Computed values

- Zr substituting for Ru at the Σ3 (111)[1-10] symmetric tilt grain boundary in CsCl-type RuAl, one solute atom per 0.62 nm²: RPBE (remark: not checked against measurements) segregation energy at the most stable site, relative to a substitutional site in bulk RuAl (negative = favorable segregation) -0.26 eV
- bare Ir(111) substrate, ordered monolayer of the phosphonic acid C11H26NO3P (R-PO(OH)2 → RPO3H* + ½ H2, R = 11-aminoundecyl), 3.93 molecules per square nanometre, with 1 in the computational cell: BEEF-vdW on rev-vdW-DF2 geometries (remark: this kind of calculation missed its lab check; such changes were mostly too negative) WF shift vs. uncoated substrate -2.87 eV
- atomic N adsorbed on chlorinated α-Al2O3(0001), with 5.1 terminal Cl and 5.1 bridging OH per nm², 0.73/nm² coverage: r2SCAN+rVV10 (remark: at best metastable, as a reacted form is lower in r2SCAN+rVV10) slab deformation energy 0.07 eV, adsorbate-surface interaction energy relative to the deformed fragments -0.15 eV, dispersion component of the adsorption energy from the nonlocal correlation functional -0.11 eV, ΔZPE of adsorption 0.02 eV, top harmonic vibrational wavenumber of the adsorbate 144 cm⁻¹
- Ga$_{2}$O$_{3}$ in the amorphous phase, O atom (bonded to 3 Ga; 3.61 Å from the defect) at an O vacancy holding one H (charge -1; as H on metal; the missing O was bonded to 3 Ga; nearest metals Ga at 1.6 Å, Ga at 1.9 Å, Ga at 2.1 Å, Ga at 3.2 Å and Ga at 3.4 Å): DFT-r2SCAN (remark: not checked against measurements; a learned potential made the glass; metals trap two of the electrons; without the cell's charged background, about 0.2 eV higher per unit of positive charge; with the core hole its sign may differ) ΔE$_{B}$(O 1s, initial state) with respect to the pristine-film O average -0.09 eV, O 1s BE shift (initial state only, same atom, defective minus pristine) -0.02 eV